## hexagonal silicon (space group #194), C on Si's site at the I3 (T2) stacking fault on (0001), net charge 0 e
r2SCAN (VASP) results
Bader charge of C (on the site nearest the fault plane): -2.4 e
shortest C-Si distance (on the site nearest the fault plane): 2.007 Å
displacement of C off its site (on the site nearest the fault plane): 0.01 Å
Bader charge of C (far from the fault): -2.4 e
shortest C-Si distance (far from the fault): 2.006 Å
displacement of C off its site (far from the fault): 0.01 Å

## clean TiN(100) slab, C atom (bonded to 3 H and C) of intact adsorbed butanal, adsorbate coverage of 0.86 per nm²
r2SCAN on r2SCAN+rVV10 geometries results
Bader charge of C (ground state): 0.06 e

## amorphous SiO2 with 4.1 Si-CH3 per nm², surface C atom (bonded to 3 H, and to B of the adsorbate; 1.2 Å above the adsorbate-free surface's top heavy atom) beside reacted BCl3 (split into CH3BCl2 (with CH3 from the slab, with no bond to the surface) and Cl (on Si)), coverage 0.69 per nm²
r2SCAN on r2SCAN+rVV10 geometries results
remark: one small patch, and a learned potential made the glass; other products may be lower
Bader charge of C (ground state): -0.74 e
Bader charge of C (with the core hole, counting its charge): -1.46 e

## β-Si3N4 (0001) facet functionalized with NH2 at 6.0/nm² and NH at 6.0/nm², C atom (in C10H24N3W; bonded to 3 H and C; one of 6 alike) of the adsorbed product of the step N-H* + W(NtBu)2(NMe2)2 → N-W(NtBu)2(NMe2)* + HNMe2, adsorbate coverage of 0.67 per nm²
r2SCAN on r2SCAN+rVV10 geometries results
remark: the product may have lower forms
Bader charge of C (ground state): 0.00 e
Bader charge of C (with the core hole, counting its charge): -1.09 e
adsorbate's gain of Bader electrons with the core hole (which overstates the charge transfer): 0.13
range of the initial-state C 1s shifts over the like atoms (highest less lowest): 0.24 eV

## ZrO2(-111) (monoclinic, clean surface), C atom (bonded to 3 H and N; one of 4 alike) of intact adsorbed Hf(NEtMe)4, adsorbate coverage of 0.75 per nm²
r2SCAN on r2SCAN+rVV10 geometries results
Bader charge of C (ground state): 0.35 e
Bader charge of C (with the core hole, counting its charge): -0.78 e
adsorbate's gain of Bader electrons with the core hole (which overstates the charge transfer): 0.15
range of the initial-state C 1s shifts over the like atoms (highest less lowest): 0.15 eV

## Ru(0001)-p(2×2)-O (θ = 1/4, hcp sites), C atom (in C11H13Hf; bonded to 3 H and Hf) of reacted HfCp2Me2 (split into C11H13Hf (on O) and CH3 (on Ru)), adsorbate coverage of 0.99 per nm²
r2SCAN on r2SCAN+rVV10 geometries results
remark: other products may be lower
Bader charge of C (ground state): -0.47 e
Bader charge of C (with the core hole, counting its charge): -1.24 e
adsorbate's gain of Bader electrons with the core hole (which overstates the charge transfer): 0.45

## amorphous InGaZnO4 with 6.9 OH groups/nm², C atom (in C2H7InNO; bonded to 3 H and N; one of 2 alike) of the adsorbed product of the step O-In(NMe2)2* + H2O → O-In(NMe2)(OH)* + HNMe2 (earlier: In(NMe2)3 monomer binds at O-H and loses NMe2 as HNMe2), adsorbate coverage of 0.86 per nm²
r2SCAN on r2SCAN+rVV10 geometries results
remark: one small patch, and a learned potential made the glass; the surface is metastable, as it has a lower form; the product may have lower forms
Bader charge of C (ground state): 0.34 e
Bader charge of C (with the core hole, counting its charge): -0.81 e
adsorbate's gain of Bader electrons with the core hole (which overstates the charge transfer): 0.17
range of the initial-state C 1s shifts over the like atoms (highest less lowest): 0.08 eV

## fluorinated monoclinic HfO2(-111) with a surface F density of 18.3 × 10¹⁴ cm⁻², C atom (bonded to 3 H and Si; one of 3 alike) of intact adsorbed SiMe3Cl, adsorbate coverage of 0.76 per nm²
r2SCAN on r2SCAN+rVV10 geometries results
remark: the surface is metastable, as it has a lower form; a bond of the surface opens
Bader charge of C (ground state): -0.72 e
Bader charge of C (with the core hole, counting its charge): -1.42 e
adsorbate's gain of Bader electrons with the core hole (which overstates the charge transfer): 0.06
range of the initial-state C 1s shifts over the like atoms (highest less lowest): 0.28 eV